Relaxed structures from a DFT study of a Mo vacancy near the interface of amorphous HfO2 on monolayer MoS2

They can include metastable forms and reference structures, such as a clean host or a free molecule. Learned potentials proposed many of the starting structures, and made any amorphous part.

A periodic cell (H8Hf46Mo15O96S32, charge -3, net moment 1 μB), relaxed in r2SCAN+rVV10:
197
Lattice="12.6898 0 0 0 10.9897 0 0 0 19.6023" pbc="T T T"
S 12.144 9.973 1.254
S 10.757 7.056 1.443
S 1.242 1.532 1.528
S 4.414 1.634 1.528
S 7.559 1.656 1.498
S 10.703 1.658 1.526
S 2.788 4.292 1.541
S 12.324 4.282 1.527
S 5.973 4.373 1.528
S 9.166 4.351 1.544
S 1.211 7.039 1.532
S 7.541 7.113 1.483
S 5.982 9.917 1.531
S 9.107 9.917 1.458
S 4.302 7.161 1.561
S 2.84 9.886 1.593
Mo 10.753 8.942 2.911
Mo 12.266 0.639 3.006
Mo 12.329 6.143 3.036
Mo 9.146 6.209 3.043
Mo 7.56 8.956 3.027
Mo 2.867 0.691 3.1
Mo 6.011 0.739 3.087
Mo 9.124 0.728 3.053
Mo 1.214 3.367 3.096
Mo 4.413 3.444 3.088
Mo 10.732 3.436 3.119
Mo 7.565 3.47 3.083
Mo 2.73 6.118 3.083
Mo 5.954 6.22 3.061
Mo 4.419 9.034 3.108
S 12.473 9.725 4.273
S 10.767 7.148 4.541
S 9.197 9.815 4.505
S 1.187 1.494 4.604
S 10.716 1.56 4.65
S 12.333 4.342 4.641
S 5.979 4.411 4.629
S 9.145 4.403 4.646
S 1.232 7.002 4.622
S 4.333 7.141 4.602
S 7.557 7.139 4.592
S 6.053 9.889 4.644
S 4.435 1.639 4.651
S 7.573 1.648 4.654
S 2.81 4.293 4.652
S 2.954 9.936 4.715
H 8.996 10.088 6.612
H 11.498 7.397 6.692
H 8.979 3.334 7.125
O 2.529 1.988 7.265
O 11.94 10.599 7.264
O 12.068 2.519 7.407
H 6.312 5.372 7.351
O 12.194 7.447 7.369
O 9.172 10.686 7.355
Hf 10.744 1.119 7.454
O 1.605 4.68 7.639
O 6.721 6.225 7.564
O 3.684 6.521 7.652
O 5.349 3.781 7.792
O 4.333 9.69 7.849
O 8.929 2.767 7.917
O 1.928 9.68 7.994
Hf 3.61 4.631 8.246
Hf 3.12 0.416 8.282
O 5.192 1 8.255
Hf 1.063 2.773 8.361
O 11.037 4.904 8.366
Hf 12.679 9.214 8.387
Hf 0.115 5.751 8.539
O 7.582 8.887 8.487
Hf 6.616 2.509 8.636
Hf 3.277 8.121 8.643
Hf 6.004 10.128 8.839
O 1.326 7.408 9.087
O 7.52 0.594 9.244
O 1.065 1.018 9.299
Hf 7.219 6.954 9.262
O 10.459 0.669 9.392
O 9.132 6.349 9.427
O 10.733 8.779 9.423
Hf 9.129 9.988 9.376
O 3.008 3.127 9.603
O 7.482 4.338 9.57
Hf 9.619 4.314 9.604
O 5.321 7.99 9.593
O 0.628 4.186 9.931
O 3.715 5.486 10.149
O 3.198 0.095 10.303
O 12.195 6.47 10.43
O 0.472 9.613 10.364
O 5.978 2.455 10.514
O 11.144 3.12 10.583
O 3.083 8.213 10.78
O 5.824 10.489 10.779
Hf 10.231 7.278 10.936
O 8.463 8.46 10.851
O 8.584 2.573 10.995
O 6.529 6.149 11.114
Hf 1.193 0.434 11.187
Hf 0.897 7.84 11.179
Hf 10.339 1.48 11.288
Hf 4.642 6.878 11.308
O 8.903 10.852 11.302
Hf 7.134 0.987 11.416
Hf 2.932 3.95 11.43
O 10.269 5.263 11.387
Hf 6.86 4.082 11.554
Hf 12.212 4.609 11.626
Hf 4.062 10.105 11.841
O 1.518 5.411 11.967
O 1.809 2.228 12.09
O 11.663 8.179 12.131
O 12.068 0.682 12.18
O 4.893 4.196 12.264
O 5.268 8.529 12.483
O 2.111 10.182 12.498
Hf 8.282 9.222 12.757
O 6.886 2.361 13.033
O 8.22 4.606 13.032
O 9.307 7.322 12.993
O 1.536 7.833 13.045
O 4.577 0.529 13.053
O 3.78 6.488 13.152
O 7.173 10.814 13.185
O 9.833 1.628 13.281
O 12.342 3.529 13.36
O 9.977 9.762 13.516
O 2.797 3.974 13.671
O 12.227 6.104 13.676
Hf 1.808 6.023 14.006
Hf 11.199 0.298 14.14
Hf 1.349 2.535 14.135
Hf 11.082 7.885 14.071
O 6.054 5.892 14.179
Hf 8.566 2.95 14.287
Hf 5.064 7.693 14.339
Hf 4.659 4.421 14.443
Hf 8.089 6.221 14.398
O 7.223 8.248 14.39
Hf 1.638 9.392 14.397
Hf 5.933 0.818 14.457
O 12.286 9.534 14.531
O 1.743 0.479 14.663
O 3.594 9.038 14.85
O 4.818 2.446 15.108
O 10.036 6.116 15.141
Hf 11.6 4.725 15.186
O 12.469 1.702 15.318
O 0.969 4.504 15.326
O 10.222 3.21 15.445
O 1.377 7.48 15.396
O 7.562 1.72 15.544
O 7.844 4.468 15.508
O 3.462 5.772 15.478
O 5.752 10.235 15.679
O 10.213 0.462 15.808
O 9.97 8.649 15.884
O 2.291 2.538 16.092
O 5.286 7.733 16.349
O 12.029 6.467 16.45
O 7.889 6.865 16.469
O 5.321 4.453 16.57
Hf 7.127 8.82 16.624
O 1.681 9.618 16.647
Hf 1.321 0.659 16.71
Hf 3.947 9.454 16.867
Hf 11.26 2.021 17.031
Hf 4.265 2.406 17.083
Hf 10.217 7.06 17.128
O 11.867 4.014 17.15
O 8.123 10.461 17.152
O 3.385 0.474 17.264
Hf 1.26 3.923 17.298
Hf 7.237 5.01 17.339
Hf 0.867 7.673 17.285
O 12.118 0.06 17.359
Hf 10.308 10.129 17.401
Hf 7.771 1.476 17.528
Hf 3.836 5.93 17.463
O 1.675 5.857 17.826
O 3.094 7.853 17.773
O 5.826 1.534 17.884
O 11.65 8.42 17.906
O 0.573 2.144 17.985
O 3.284 3.934 18.029
O 7.876 3.368 18.106
O 5.702 9.287 18.148
O 9.788 1.204 18.171
O 9.191 5.6 18.203
O 8.995 8.452 18.26
O 5.694 6.01 18.502
H 9.537 4.903 18.776
H 5.886 9.953 18.829
H 5.822 6.613 19.248
H 8.867 8.3 19.206

A periodic cell (H8Hf46Mo15O96S32, charge -2), relaxed in r2SCAN+rVV10:
197
Lattice="12.6898 0 0 0 10.9897 0 0 0 19.6023" pbc="T T T"
S 12.248 9.85 1.402
S 4.413 1.426 1.547
S 1.27 1.462 1.536
S 7.571 1.476 1.526
S 6.034 4.187 1.54
S 9.229 4.224 1.54
S 7.641 6.965 1.507
S 10.891 6.977 1.504
S 5.972 9.71 1.546
S 9.14 9.779 1.489
S 10.754 1.526 1.552
S 2.891 4.15 1.596
S 12.402 4.163 1.555
S 1.334 6.863 1.59
S 4.442 6.931 1.559
S 2.464 9.471 2.152
Mo 10.795 8.892 2.982
Mo 5.999 0.529 3.111
Mo 2.82 0.628 3.14
Mo 9.159 0.58 3.075
Mo 12.346 0.6 3.071
Mo 4.484 3.24 3.127
Mo 1.28 3.252 3.137
Mo 7.626 3.309 3.086
Mo 10.779 3.319 3.124
Mo 2.937 5.966 3.143
Mo 6.065 6.029 3.085
Mo 12.488 5.992 3.086
Mo 9.246 6.074 3.055
Mo 4.524 8.7 3.142
Mo 7.595 8.807 3.056
S 2.517 9.468 4.199
S 12.346 9.7 4.473
S 7.59 1.48 4.65
S 7.667 6.981 4.608
S 10.87 7.03 4.551
S 9.193 9.697 4.555
S 1.217 1.429 4.687
S 4.443 1.422 4.707
S 10.734 1.472 4.663
S 2.916 4.143 4.696
S 6.07 4.213 4.653
S 12.386 4.204 4.67
S 9.203 4.27 4.651
S 1.33 6.807 4.683
S 4.507 6.9 4.692
S 6.046 9.692 4.689
H 8.987 10.116 6.642
H 11.461 7.444 6.722
H 8.975 3.389 7.129
O 2.504 2.042 7.261
O 11.924 10.678 7.295
O 12.047 2.577 7.394
H 6.291 5.415 7.389
O 12.184 7.508 7.366
O 9.158 10.743 7.359
Hf 10.714 1.185 7.486
O 1.592 4.738 7.637
O 6.696 6.28 7.567
O 3.654 6.592 7.659
O 5.331 3.845 7.799
O 4.31 9.771 7.816
O 8.92 2.814 7.915
O 1.913 9.759 7.957
Hf 3.104 0.502 8.318
O 5.17 1.068 8.271
Hf 3.592 4.693 8.258
Hf 1.036 2.837 8.361
O 11.023 4.971 8.358
Hf 12.664 9.277 8.39
Hf 0.104 5.814 8.547
O 7.564 8.949 8.484
Hf 6.601 2.57 8.647
Hf 3.258 8.199 8.639
Hf 5.982 10.187 8.839
O 1.31 7.485 9.081
O 7.5 0.648 9.245
O 1.057 1.087 9.308
Hf 7.204 7.017 9.262
O 10.438 0.722 9.412
O 9.115 6.408 9.425
O 10.717 8.834 9.421
Hf 9.109 10.041 9.387
O 2.991 3.176 9.601
O 7.474 4.388 9.568
Hf 9.61 4.376 9.603
O 5.299 8.065 9.581
O 0.6 4.243 9.92
O 3.706 5.531 10.158
O 3.179 0.15 10.322
O 12.192 6.528 10.438
O 0.455 9.681 10.357
O 5.96 2.514 10.52
O 11.128 3.174 10.584
O 3.066 8.274 10.774
O 5.799 10.547 10.779
Hf 10.219 7.335 10.934
O 8.447 8.514 10.851
O 8.565 2.627 11.003
O 6.507 6.205 11.103
Hf 1.176 0.495 11.195
Hf 0.882 7.912 11.176
Hf 10.318 1.54 11.299
Hf 4.623 6.944 11.299
O 8.883 10.905 11.309
Hf 7.114 1.04 11.42
Hf 2.94 3.988 11.441
O 10.26 5.321 11.381
Hf 6.851 4.138 11.556
Hf 12.204 4.661 11.63
Hf 4.047 10.16 11.858
O 1.514 5.432 11.97
O 1.8 2.279 12.096
O 11.649 8.241 12.13
O 12.053 0.737 12.187
O 4.889 4.232 12.277
O 5.253 8.579 12.488
O 2.086 10.223 12.495
Hf 8.268 9.274 12.759
O 6.872 2.411 13.038
O 8.212 4.657 13.03
O 9.293 7.373 12.991
O 1.522 7.872 13.039
O 4.554 0.594 13.057
O 3.768 6.534 13.139
O 7.15 10.86 13.182
O 9.819 1.676 13.289
O 12.327 3.57 13.365
O 9.964 9.813 13.517
O 2.794 4.015 13.682
O 12.212 6.144 13.662
Hf 1.802 6.063 13.997
Hf 11.189 0.343 14.136
Hf 1.339 2.582 14.139
Hf 11.069 7.928 14.065
O 6.043 5.937 14.18
Hf 8.553 2.998 14.285
Hf 5.047 7.73 14.337
Hf 4.655 4.458 14.447
Hf 8.077 6.267 14.395
O 7.207 8.296 14.395
Hf 1.619 9.437 14.389
Hf 5.919 0.868 14.455
O 12.27 9.576 14.54
O 1.729 0.525 14.662
O 3.575 9.079 14.835
O 4.804 2.487 15.123
O 10.021 6.154 15.136
Hf 11.588 4.766 15.179
O 12.46 1.746 15.331
O 0.959 4.55 15.325
O 1.372 7.523 15.386
O 7.548 1.768 15.543
O 10.208 3.254 15.454
O 7.83 4.511 15.506
O 3.462 5.829 15.473
O 5.729 10.277 15.662
O 10.201 0.512 15.806
O 9.949 8.691 15.874
O 2.281 2.581 16.101
O 12.013 6.521 16.43
O 5.265 7.777 16.359
O 7.876 6.908 16.471
O 5.311 4.495 16.574
Hf 7.107 8.865 16.607
O 1.663 9.663 16.64
Hf 1.301 0.706 16.71
Hf 3.925 9.502 16.844
Hf 11.245 2.07 17.035
Hf 4.253 2.451 17.092
Hf 10.198 7.099 17.117
O 8.101 10.504 17.147
O 11.855 4.066 17.153
O 3.365 0.514 17.284
Hf 1.249 3.971 17.298
Hf 7.23 5.048 17.337
Hf 0.847 7.718 17.263
O 12.1 0.106 17.377
Hf 10.287 10.169 17.374
Hf 7.762 1.523 17.52
Hf 3.829 5.985 17.456
O 1.661 5.912 17.822
O 3.085 7.913 17.797
O 5.814 1.562 17.895
O 11.63 8.462 17.905
O 0.562 2.193 17.994
O 3.273 3.989 18.032
O 7.864 3.409 18.119
O 5.675 9.394 18.132
O 9.771 1.243 18.177
O 9.187 5.641 18.211
O 8.978 8.493 18.25
O 5.696 6.04 18.501
H 5.873 10.191 18.643
H 9.546 4.917 18.741
H 5.831 6.636 19.249
H 8.856 8.343 19.196

A periodic cell (H8Hf46Mo15O96S32, charge -2), relaxed in r2SCAN+rVV10:
197
Lattice="12.6898 0 0 0 10.9897 0 0 0 19.6023" pbc="T T T"
S 12.209 9.913 1.285
S 1.262 1.518 1.518
S 4.426 1.588 1.543
S 7.58 1.616 1.507
S 10.74 1.611 1.535
S 5.982 4.338 1.535
S 9.18 4.312 1.546
S 12.338 4.254 1.535
S 1.235 6.981 1.537
S 10.77 7.021 1.451
S 7.547 7.072 1.492
S 6.015 9.875 1.537
S 9.14 9.872 1.472
S 2.805 4.254 1.553
S 4.301 7.133 1.59
S 2.894 9.849 1.56
Mo 10.797 8.908 2.929
Mo 12.325 0.591 3.01
Mo 12.332 6.116 3.042
Mo 9.158 6.172 3.048
Mo 7.586 8.91 3.039
Mo 2.844 0.661 3.095
Mo 6.033 0.692 3.095
Mo 9.153 0.685 3.059
Mo 1.225 3.334 3.104
Mo 4.427 3.401 3.099
Mo 7.58 3.431 3.088
Mo 10.753 3.401 3.12
Mo 2.723 6.069 3.11
Mo 5.964 6.182 3.075
Mo 4.43 9.028 3.116
S 12.52 9.666 4.307
S 9.226 9.776 4.517
S 1.212 1.471 4.624
S 10.753 1.521 4.642
S 4.437 1.583 4.65
S 12.344 4.313 4.647
S 5.993 4.368 4.64
S 9.161 4.362 4.648
S 4.343 7.115 4.613
S 7.571 7.095 4.605
S 10.777 7.1 4.552
S 7.598 1.608 4.657
S 2.825 4.241 4.667
S 1.26 6.947 4.655
S 2.969 9.874 4.709
S 6.083 9.851 4.654
H 8.998 10.088 6.632
H 11.428 7.404 6.761
H 8.993 3.346 7.133
O 2.517 1.994 7.25
O 11.924 10.602 7.245
O 12.07 2.526 7.376
H 6.304 5.372 7.384
O 12.182 7.46 7.367
O 9.161 10.712 7.354
Hf 10.741 1.13 7.479
O 1.603 4.695 7.63
O 6.716 6.235 7.558
O 3.672 6.54 7.649
O 5.342 3.798 7.788
O 4.325 9.713 7.838
O 8.937 2.769 7.915
O 1.921 9.703 7.983
Hf 3.114 0.439 8.294
O 5.186 1.017 8.254
Hf 3.605 4.649 8.257
Hf 1.055 2.788 8.354
O 11.03 4.919 8.353
Hf 12.673 9.23 8.386
Hf 0.111 5.763 8.545
O 7.577 8.903 8.48
Hf 6.61 2.523 8.641
Hf 3.269 8.143 8.638
Hf 5.997 10.142 8.841
O 1.316 7.433 9.075
O 7.514 0.608 9.244
O 1.054 1.035 9.295
Hf 7.214 6.969 9.259
O 10.467 0.67 9.403
O 9.127 6.363 9.422
O 10.725 8.79 9.415
Hf 9.121 9.998 9.382
O 2.997 3.136 9.597
O 7.48 4.347 9.563
Hf 9.617 4.33 9.601
O 5.315 8.01 9.585
O 0.611 4.198 9.916
O 3.715 5.492 10.154
O 3.188 0.113 10.308
O 12.195 6.483 10.433
O 0.461 9.633 10.358
O 5.969 2.47 10.514
O 11.138 3.13 10.578
O 3.076 8.228 10.771
O 8.457 8.473 10.847
O 5.813 10.505 10.778
Hf 10.226 7.29 10.934
O 8.577 2.586 10.996
O 6.521 6.161 11.106
Hf 1.184 0.45 11.185
Hf 0.89 7.862 11.174
Hf 10.332 1.495 11.295
Hf 4.636 6.898 11.303
O 8.897 10.865 11.302
Hf 7.127 1 11.417
Hf 2.941 3.95 11.437
O 10.266 5.275 11.381
Hf 6.858 4.096 11.553
Hf 12.21 4.617 11.626
Hf 4.054 10.122 11.846
O 1.519 5.4 11.964
O 1.804 2.239 12.088
O 11.656 8.196 12.127
O 12.062 0.695 12.185
O 4.895 4.199 12.271
O 5.258 8.542 12.485
O 2.098 10.189 12.492
Hf 8.277 9.234 12.756
O 6.882 2.373 13.032
O 8.216 4.619 13.031
O 9.3 7.333 12.989
O 1.53 7.837 13.037
O 4.564 0.551 13.051
O 3.776 6.496 13.145
O 7.163 10.824 13.18
O 9.828 1.639 13.284
O 12.334 3.533 13.36
O 9.971 9.774 13.516
O 2.798 3.977 13.674
O 12.22 6.109 13.664
Hf 1.806 6.027 13.997
Hf 11.194 0.306 14.139
Hf 1.344 2.542 14.133
Hf 11.078 7.893 14.063
O 6.048 5.902 14.183
Hf 8.561 2.962 14.283
Hf 5.055 7.7 14.337
Hf 5.926 0.831 14.45
Hf 4.658 4.425 14.443
Hf 8.083 6.232 14.396
O 7.216 8.261 14.39
Hf 1.629 9.399 14.389
O 12.278 9.54 14.535
O 1.736 0.487 14.661
O 3.585 9.046 14.843
O 4.816 2.454 15.118
O 10.028 6.124 15.136
Hf 11.595 4.732 15.178
O 12.466 1.709 15.324
O 0.964 4.512 15.32
O 10.215 3.219 15.449
O 1.376 7.486 15.386
O 7.555 1.733 15.539
O 7.838 4.478 15.509
O 3.46 5.782 15.474
O 5.743 10.245 15.668
O 10.205 0.475 15.808
O 9.957 8.661 15.88
O 2.288 2.544 16.093
O 12.021 6.481 16.434
O 5.278 7.746 16.355
O 7.881 6.879 16.471
O 5.315 4.462 16.58
Hf 7.117 8.837 16.606
O 1.672 9.626 16.642
Hf 1.312 0.667 16.708
Hf 3.933 9.462 16.857
Hf 11.255 2.032 17.03
Hf 4.261 2.41 17.088
Hf 10.208 7.067 17.118
O 11.862 4.027 17.151
O 8.11 10.473 17.163
O 3.376 0.481 17.271
Hf 1.255 3.931 17.291
Hf 7.227 5.022 17.335
Hf 0.859 7.68 17.269
O 12.108 0.071 17.37
Hf 10.298 10.136 17.385
Hf 7.771 1.495 17.516
Hf 3.828 5.939 17.456
O 1.666 5.867 17.827
O 3.088 7.862 17.778
O 5.824 1.529 17.896
O 11.643 8.425 17.906
O 0.57 2.155 17.991
O 3.278 3.94 18.036
O 7.858 3.384 18.121
O 5.689 9.337 18.142
O 9.779 1.22 18.176
O 9.19 5.608 18.206
O 8.994 8.46 18.26
O 5.684 6.025 18.512
H 9.549 4.873 18.717
H 5.881 10.12 18.677
H 5.824 6.688 19.201
H 8.869 8.307 19.204

A periodic cell (H8Hf46Mo15O96S32, charge -2), relaxed in r2SCAN+rVV10:
197
Lattice="12.6898 0 0 0 10.9897 0 0 0 19.6023" pbc="T T T"
S 10.775 1.643 1.543
S 1.253 1.659 1.527
S 4.434 1.707 1.525
S 7.602 1.675 1.522
S 12.298 4.328 1.546
S 5.988 4.423 1.532
S 1.171 7.028 1.521
S 10.72 7.079 1.484
S 7.538 7.152 1.5
S 9.202 9.918 1.474
S 2.912 10.002 1.526
S 6.018 9.965 1.521
S 2.803 4.369 1.551
S 9.166 4.37 1.558
S 4.293 7.221 1.553
S 0.049 9.671 2.049
Mo 10.697 8.884 3.034
Mo 7.581 9.001 3.034
Mo 9.183 0.725 3.076
Mo 2.852 0.824 3.096
Mo 6.023 0.778 3.084
Mo 12.373 0.813 3.103
Mo 10.727 3.444 3.134
Mo 1.222 3.458 3.112
Mo 4.432 3.509 3.093
Mo 7.571 3.504 3.093
Mo 2.712 6.189 3.083
Mo 9.124 6.222 3.073
Mo 12.261 6.158 3.079
Mo 5.942 6.273 3.063
Mo 4.414 9.112 3.077
S 0.029 9.649 4.096
S 7.597 1.666 4.646
S 5.986 4.465 4.639
S 1.19 7.03 4.621
S 10.706 7.118 4.625
S 4.317 7.221 4.593
S 7.529 7.183 4.603
S 9.183 9.846 4.568
S 6.044 9.931 4.634
S 2.921 9.994 4.639
S 1.248 1.645 4.668
S 10.736 1.586 4.692
S 4.452 1.702 4.654
S 2.83 4.383 4.656
S 9.133 4.412 4.667
S 12.309 4.368 4.671
H 8.969 10.082 6.659
H 11.396 7.368 6.814
H 9.02 3.303 7.145
O 11.942 10.533 7.182
O 2.548 1.982 7.277
O 12.091 2.485 7.396
H 6.32 5.348 7.377
O 12.178 7.43 7.384
O 9.175 10.687 7.386
Hf 10.777 1.078 7.486
O 1.612 4.668 7.643
O 6.732 6.208 7.561
O 3.684 6.507 7.655
O 5.356 3.767 7.797
O 4.336 9.682 7.842
O 8.96 2.735 7.934
O 1.929 9.674 7.985
Hf 3.129 0.408 8.298
O 5.201 0.985 8.263
Hf 3.618 4.616 8.262
Hf 1.073 2.763 8.374
O 11.043 4.888 8.363
Hf 12.682 9.2 8.396
O 7.59 8.873 8.491
Hf 6.624 2.492 8.648
Hf 0.119 5.734 8.555
Hf 3.278 8.113 8.64
Hf 6.007 10.11 8.849
O 1.319 7.412 9.078
O 7.525 0.576 9.258
O 1.06 0.997 9.295
Hf 7.224 6.936 9.265
O 10.512 0.618 9.413
O 9.138 6.334 9.432
O 10.736 8.756 9.424
Hf 9.131 9.966 9.398
O 3.007 3.11 9.614
O 7.49 4.321 9.57
Hf 9.626 4.298 9.608
O 5.324 7.982 9.59
O 0.624 4.171 9.931
O 3.722 5.466 10.16
O 3.197 0.087 10.313
O 12.206 6.454 10.444
O 0.469 9.606 10.368
O 5.98 2.442 10.52
O 11.15 3.1 10.585
O 3.082 8.201 10.774
O 5.821 10.475 10.786
Hf 10.236 7.259 10.945
O 8.467 8.444 10.86
O 8.589 2.557 10.998
O 6.526 6.133 11.112
Hf 1.194 0.425 11.191
Hf 0.899 7.835 11.183
Hf 10.342 1.466 11.299
Hf 4.643 6.873 11.307
O 8.908 10.839 11.312
Hf 7.135 0.972 11.424
Hf 2.947 3.929 11.448
O 10.276 5.245 11.392
Hf 6.864 4.068 11.56
Hf 12.218 4.589 11.637
Hf 4.062 10.097 11.853
O 1.523 5.378 11.977
O 1.809 2.215 12.098
O 11.665 8.169 12.137
O 12.073 0.669 12.193
O 4.901 4.169 12.281
O 5.261 8.515 12.492
O 2.106 10.164 12.499
Hf 8.285 9.207 12.767
O 6.892 2.347 13.038
O 8.222 4.594 13.037
O 9.31 7.307 13.001
O 1.538 7.813 13.047
O 4.573 0.527 13.056
O 3.78 6.467 13.148
O 7.171 10.797 13.19
O 9.839 1.617 13.288
O 12.339 3.507 13.374
O 9.98 9.75 13.525
O 2.801 3.953 13.686
O 12.226 6.085 13.678
Hf 1.811 6.004 14.009
Hf 11.205 0.283 14.14
Hf 1.349 2.518 14.144
Hf 11.086 7.867 14.074
O 6.054 5.877 14.19
Hf 8.568 2.938 14.29
Hf 5.056 7.671 14.344
Hf 8.089 6.207 14.403
O 7.219 8.235 14.396
Hf 1.635 9.376 14.398
Hf 5.932 0.807 14.459
Hf 4.663 4.4 14.451
O 12.284 9.518 14.546
O 1.74 0.463 14.668
O 3.587 9.02 14.853
O 4.819 2.429 15.126
Hf 11.598 4.711 15.193
O 10.034 6.101 15.151
O 12.471 1.678 15.342
O 0.968 4.491 15.334
O 1.375 7.463 15.398
O 7.558 1.713 15.547
O 10.222 3.195 15.457
O 7.844 4.454 15.516
O 3.468 5.765 15.479
O 5.74 10.226 15.679
O 10.214 0.455 15.809
O 9.967 8.635 15.886
O 2.288 2.521 16.104
O 5.281 7.723 16.358
O 12.021 6.466 16.455
O 7.886 6.855 16.476
O 5.317 4.439 16.587
Hf 7.115 8.81 16.616
Hf 1.31 0.644 16.717
O 1.669 9.604 16.652
Hf 3.938 9.442 16.866
Hf 11.255 2.011 17.043
Hf 4.26 2.386 17.096
Hf 10.208 7.047 17.135
O 8.109 10.456 17.146
O 11.864 4.006 17.162
O 3.374 0.458 17.277
Hf 1.258 3.908 17.304
Hf 7.228 5.001 17.341
Hf 0.862 7.658 17.282
O 12.101 0.048 17.406
Hf 10.283 10.117 17.373
Hf 7.766 1.475 17.527
Hf 3.831 5.918 17.464
O 1.67 5.845 17.833
O 3.089 7.841 17.782
O 5.823 1.509 17.903
O 11.638 8.412 17.944
O 0.57 2.132 17.999
O 3.28 3.919 18.042
O 7.864 3.363 18.123
O 9.774 1.191 18.182
O 9.186 5.594 18.219
O 5.693 9.297 18.153
O 8.977 8.447 18.258
O 5.688 6.017 18.51
H 5.882 10.05 18.731
H 9.539 4.87 18.752
H 5.827 6.689 19.191
H 8.838 8.286 19.199
